Computed values

formula	symmetry	case	theory	remark	net spin on the atom (in its Voronoi cell) [electrons]	net s spin on the atom (in its PAW sphere) [electrons]	net p spin on the atom (in its PAW sphere) [electrons]	net d spin on the atom (in its PAW sphere) [electrons]	net f spin on the atom (in its PAW sphere) [electrons]
diamond cubic Si	Fd-3m	tin substitutional paired with a lattice vacancy ($\mathrm{Sn_{Si}}$–$\mathrm{V_{Si}}$), charge +1, spin 1/2, about C2h symmetry, nucleus: Sn with 6 Si at 2.87 to 2.89 Å, part of the defect, 2.87 Å from the atom with the most spin	HSE06	sensitive to the k-mesh	-0.016	-0.012	-0.034	0.026	0.001